Simulation summary

Be on Ga's site at the Ga core of the 90° Shockley partial in GaAs (F-43m) (Burgers vector 1/6⟨112⟩, line along ⟨110⟩, glide plane (111), core structure: glide set, with the double-period reconstruction, one defect per 16.0 Å of line) was studied in HSE06 on r2SCAN geometries (remark: the same calculation in r2SCAN missed its lab check in Si; includes the potential of a charged line, which depends on the cell), where its binding energy to the dislocation (positive if they attract, Fermi level at mid-gap, charge +1 at the core and -1 in the bulk) equals 0.17 eV and its binding energy to the dislocation (positive if they attract, charge -1) equals -0.23 eV.
Within HSE06 on r2SCAN geometries, the C vacancy at the Si core of the basal 90° Shockley partial in hexagonal SiC (P63mc) (4H polytype, Burgers vector 1/3⟨1-100⟩, line along ⟨11-20⟩, glide plane (0001), core structure: glide set, with the double-period reconstruction, one defect per 12.3 Å of line) (remark: the same calculation in r2SCAN missed its lab check in Si) is found to have a binding energy to the dislocation (positive if they attract, Fermi level at mid-gap, charge 0 at the core and +2 in the bulk) of 2.28 eV, a binding energy to the dislocation (positive if they attract, charge +2) of 1.39 eV, a binding energy to the dislocation (positive if they attract, charge +1) of 1.99 eV, a binding energy to the dislocation (positive if they attract, charge 0) of 2.54 eV, a binding energy to the dislocation (positive if they attract, charge -1) of 2.94 eV and a binding energy to the dislocation (positive if they attract, charge -2) of 3.00 eV.
Within HSE06 on r2SCAN geometries, substitutional Au on the Si site at the 90° Shockley partial dislocation in cubic Si (Fd-3m) (Burgers vector 1/6⟨112⟩, line along ⟨110⟩, glide plane (111), core structure: glide set, with the double-period reconstruction, one defect per 15.4 Å of line) (remark: the same calculation in r2SCAN missed its lab check) is found to have a binding energy to the dislocation (positive if they attract, Fermi level 0.09 eV above the valence band) of 1.10 eV and a binding energy to the dislocation (positive if they attract, Fermi level 0.97 eV above the valence band) of 1.55 eV.
Within DFT (r2SCAN), interstitial lithium atom at a 90° Shockley partial dislocation in cubic Ge (Fd-3m) (Burgers vector 1/6⟨112⟩, line along ⟨110⟩, glide plane (111), core structure: glide set, with the double-period reconstruction, one defect per 16.1 Å of line) (remark: this method missed its lab check in Si) is found to have a binding energy to the dislocation (positive if they attract, charge +1) of 0.28 eV.
Within DFT (r2SCAN), As_N at an (a+c)-type threading mixed dislocation in hexagonal GaN (P63mc) (Burgers vector 1/3⟨11-23⟩, line along [0001], glide plane (1-100), lowest core structure found, one defect per 10.4 Å of line) (remark: this method missed its lab check in Si; the core shifts or is rebuilt, so it depends on the defects' spacing; may not be converged with the cell's size) is found to have a binding energy to the dislocation (positive if they attract, charge 0) of 3.90 eV and a binding energy to the dislocation (positive if they attract, charge +1) of 4.71 eV.
Cu on Ru's site at the prismatic ⟨a⟩ edge dislocation in Ru (P63/mmc) (Burgers vector 1/3⟨11-20⟩, line along [0001], glide plane (1-100), one defect per 8.5 Å of line) was studied in r2SCAN on PBEsol geometries (remark: this method missed its lab check in other metals), where its binding energy to the dislocation (positive if they attract) equals 0.81 eV.
Within DFT-PBEsol, He interstitial at the (1/2)⟨110⟩ dislocation of 60° character in cubic Ir (Fm-3m) (Burgers vector 1/2⟨110⟩, line along ⟨110⟩, glide plane (111), one defect per 8.1 Å of line) (remark: the same calculation in r2SCAN missed its lab check in other metals) is found to have a binding energy to the dislocation (positive if they attract) of 2.81 eV.
Within RPBE on PBEsol geometries, substitutional Nb on the Rh site at the 1/2⟨110⟩ 60° dislocation in cubic Rh (Fm-3m) (Burgers vector 1/2⟨110⟩, line along ⟨110⟩, glide plane (111), one defect per 8.0 Å of line) (remark: the same calculation in r2SCAN missed its lab check in other metals) is found to have a binding energy to the dislocation (positive if they attract) of 0.35 eV.